Calculated properties

compound & symmetry & system & method & remark & result \\
\hline
HfRuCoAl & F$\bar{4}$3m & - & DFT-LDA & - & electronic density of states near the Fermi level (within about 0.2 eV) 0.124 states/eV per atom; Hill-averaged shear modulus G$_{H}$ 107.5 GPa; Young's modulus (Voigt–Reuss–Hill average) 276.9 GPa; C$_{11}$ 367.6 GPa; C$_{12}$ 141.5 GPa; C$_{44}$ 104.0 GPa \\
MoGeSi & P4/mmm & - & vdW-DF2 & - & K$_{0}$ 131 GPa \\
La$_{3}$GaC & Pm$\bar{3}$m & using the Gd$_{3}$GaC cell parameters & GGA-PBEsol & without LO-TO splitting & highest Γ-point phonon frequency 221 cm-1 \\
CdHgZn$_{3}$S$_{5}$ & R3m & - & r2SCAN-L & - & electron band mass 0.15 mₑ \\
Cd$_{7}$SeTe$_{6}$ & R3m & - & HSE & - & calculated direct band gap 1.280 eV \\
CsSrTlI$_{6}$ & P312 & - & r²SCAN & - & cell volume per atom 54.3 Å^3/atom \\
Ca$_{4}$SbCl$_{5}$ & Immm & - & GGA-PBEsol & doubtful & mean clamped-ion dielectric constant 4.448; zero-frequency electronic refractive index (directional average) 2.109 \\
chalcopyrite-type zinc tin antimonide & - & biaxial ε$_{∥}$ = +1.2%, (001) plane & DFT-LDA & - & min. optical phonon freq. at Γ (imag. as negative) 48.50 cm-1 \\
SrZn2P & I-4m2 & - & r2SCAN+rVV10 & - & calculated band-gap energy 0.00 eV \\
Zn$_{4}$S$_{3}$Te & R3m & - & PET-OMAD-S (machine-learned potential) & - & min. optical phonon freq. at Γ (imag. as negative) 39.63 cm-1 \\
AlSiP & P3m1 & - & PBEsol on HSE06 bands + SOC & - & c-axis μ$_{p}$ at 300 K 22.85 cm²/Vs; hole mobility along the stress direction at 300 K 22.85 cm²/Vs; average μ$_{h}$ normal to the stress axis at 300 K 195.5 cm²/Vs \\
Cs2Pd2PtSe4 & Fmmm & +1.5% biaxial strain in the (010) plane & r²SCAN & - & static dielectric constant ε$_{0}$ 9.5 \\